Sn2Ge5Si (space group P3m1), under +2.4% shear between [0001] and [11-20] by PBE+D3(BJ) -> density of states within about 0.2 eV of the Fermi level 0.107 states/eV per atom
ZrTi3NbN5 (space group I4mm), (001) biaxial strain, ε = +3% by LDA (VWN) -> density of states within about 0.2 eV of the Fermi level 0.478 states/eV per atom